Computed values

DFT-r2SCAN predicts that ZnCo₆La₁₂ [No. 204] has a minimum Co–Co interatomic distance of 2.27 angstrom, a nearest-neighbour bond length d(La–Co) of 2.78 angstrom and a nearest-neighbour bond length d(La–Zn) of 3.69 angstrom.